First-principles data

formula	symmetry	system	functional	remark	result
Si4GeC3	P-43m, No. 215	neutral germanium vacancy defect, 32-site supercell	PBE	doubtful	average DOS within approximately ±0.4 eV of the Fermi level 0.165 states/eV per atom
Cd2TiSnO6	R3	-	LDA	-	speed of sound (longitudinal, polycrystalline) 5.845 km/s; isotropic aggregate V_S 2.733 km/s; Debye temperature (elastic) 399.4 K
Sb2OTe2	C2/m, No. 12	two-dimensional (2D) nanosheet, number of layers: 1	PBE+D3(BJ)	-	energy of cleavage 0.56 J/m²
(001) rock-salt YSe surface	-	11.4 Å slab	PBEsol	-	average DOS within approximately ±0.2 eV of the Fermi level 0.510 states/eV per atom